We ran HISS+SOC on the (101) surface of TaRh (space group P4/mmm) (18.2 Å film) and found that its calculated band-gap energy is 0.00 eV. Experimentally, bulk TaRh (phase not stated) has a band gap of 0 eV (a metal, no gap).
When K5AuO2Te (space group #123) is calculated with r2SCANh, the calculated band-gap energy is 2.23 eV.
When the (11-20) surface plane of PdNi (space group #156) (6.6 Å thick) is calculated with DFT-HSE06, the calculated band-gap energy is 0.00 eV.
When BaPt (space group P63/mmc) is calculated with DFT-r2SCAN, the calculated band-gap energy is 0.00 eV.
When the (101) surface of CuSO4 (space group P-42c) (3.9 Å film) is calculated with DFT-HSE06, the calculated band-gap energy is 3.12 eV.
We ran OFR2 on Ti2Rh (space group #139) and found that its calculated band-gap energy is 0.00 eV. In the lab, Ti2Rh (phase not stated) shows a band gap of 0 eV (a metal, no gap).
We ran DFT (LDA) on the (110) surface plane of Li2CdGe (space group #225) (4.5 Å thick) and found that its calculated band-gap energy is 0.00 eV.
We ran HSEsol on the (11-20) surface plane of MgZn3SSe3 (space group #156) (4.0 Å thick) and found that its calculated band-gap energy is 3.90 eV.